Computed values

r²SCAN predicts that a (001) slab of NaHF2 (space group Pnnm, #58) (NaHF2 termination above NaHF2, from the bulk band edges) has an electron affinity of 0.61 eV.

HSE06 gives the (100) surface of CaMnO3 (space group Pnma) (ending in 2 O over Ca, from the bulk band edges) an electron affinity of 5.08 eV.

HSE06 gives the (101) surface of In2Sn3S7 (space group P21/m) (ending in Sn over S, from the bulk band edges) an electron affinity of 4.92 eV.

r2SCAN+rVV10 gives a (103) slab of BaMg2Sb2 (space group I4/mmm, #139) (Mg termination above Sb, from the bulk band edges) an electron affinity of 3.13 eV.

HSE06 predicts that a (101) slab of Ca2CuO3 (space group Immm, #71) (Ca termination above O, from the bulk band edges) has an electron affinity of -0.36 eV.

HSE06 predicts that a (001) slab of CuAu-I GaAlAs2 (a half-occupied layer of Ga termination above As, from the bulk band edges) has an electron affinity of 3.42 eV.

r²SCAN predicts that a (10-10) slab of 8H-SiC (space group P63mc, #186) (SiC (out of Si3C3) termination above Si2C2 (out of Si3C3) and Si2C2, from the bulk band edges) has an electron affinity of 3.84 eV. Experimentally, SiC (α (hexagonal), P63mc) has an electron affinity of 3.3 eV.

HSE06 predicts that a (13-1) slab of Ag2Cr2GeS6 (space group C2/m, #12) (3 S termination above Ag2Cr2Ge, from the bulk band edges) has an electron affinity of 4.23 eV.

HSE06 gives a (11-23) slab of LaIr3Si7 (space group R-3c, #167) (La termination above Si, from the bulk band edges) an electron affinity of 2.58 eV.

r2SCAN+rVV10 predicts that the (100) surface of LiSrBi (space group Pnma) (ending in half a plane of Sr over Li, Bi, Bi, Li, 2 Sr and Li, from the bulk band edges) has an electron affinity of 0.89 eV.

r2SCAN+rVV10 predicts that a (01-1) slab of C18H10Cl8CuF4N2S2 (space group P-1, #2) (H termination above Cl, from the bulk band edges) has an electron affinity of 4.39 eV.

r²SCAN predicts that the (101) surface of NaTbP2S6 (space group P-1) (ending in 2 S over S, from the bulk band edges) (remark: 4f levels left out) has an electron affinity of 3.33 eV.

HSE06 predicts that a (210) slab of MgO (MgO termination above MgO, from the bulk band edges) has an electron affinity of -0.30 eV. When MgO (Fm-3m) is measured, the electron affinity is 1 eV.

HSE06 predicts that a (0001) slab of RbTbSe2 (space group R-3m, #166) (a half-occupied layer of Rb termination above Se, from the bulk band edges) (remark: The ionisation energy lies outside the usual range, so it may be wrong; 4f levels left out) has an electron affinity of -0.62 eV.

HSE06 predicts that a (201) slab of Mg7NiO8 (space group P4/mmm, #123) (Mg2O2 termination above Mg2O2 and MgNiO2, from the bulk band edges) has an electron affinity of 0.48 eV.

r2SCAN+rVV10 gives a (311) slab of BiS2 (space group C2/m, #12) (S termination above S and Bi, from the bulk band edges) an electron affinity of 4.25 eV.